Formula, Symmetry, System, Method, Remark, Result, experimental value
NdCuPb, P63/mmc, -, TASK, not the ground state, net magnetic moment μ 1.19 μB/atom, -
Cu2CdSiS4, Pmn21, at 5 GPa, DFT-HSE06, -, calculated energy gap 2.59 eV, "Cu2CdSiS4 (orthorhombic, Pmn21) at ambient pressure: band gap = 2.45 eV"
K2NaBi, P63/mmc, -, DFT (LDA), -, elastic stiffness coefficient c44 8.58 GPa; Poisson's ratio from the Hill-averaged bulk and shear moduli 0.237; longitudinal sound speed in the polycrystalline material 2.965 km s⁻¹; S-wave velocity of the polycrystalline material 1.740 km s⁻¹; θD^el 173.8 K, -
Ba3SrNb2O9, P-3m1, +6.75% shear strain between [0001] and [11-20], DD-r²SCANH, -, calculated energy gap 5.11 eV, -